When the (110) facet of barium samarium niobate (Ba2SmNbO6) in Fm-3m, no. 225 (outermost layer 2 O, subsurface Ba2SmNbO2, from the bulk band edges) is calculated with DFT-r2SCAN (remark: 4f levels left out), the electron affinity is 2.3 eV.